DFT results

Compound; Symmetry; Method; Calculated band gap [eV]
rubidium ruthenium oxide (RbRuO₃); R3̄m, No. 166; HSE06; 0.00
platinum tin molybdenum sulfide (PtSnMoS₆); P3m1, No. 156; PBEsol+DMFT; 0.00